## low-density non-crystalline InGaZnO4 (mass density 5.53 g/cm³), O atom (bonded to 2 In and 1 Ga; to 2 In and 2 Ga without the defect; 2.57 Å from the defect) at an O vacancy holding one H (charge +1; as H on metal; the missing O was bonded to 1 In and 2 Ga; nearest metals Ga at 1.8 Å, Ga at 1.8 Å, In at 2.2 Å, Zn at 3.4 Å and In at 3.4 Å)
HSE06 on r2SCAN geometries results
remark: such values missed their lab check; a learned potential made the glass
¹⁷O QCC (C_Q): 5.53 MHz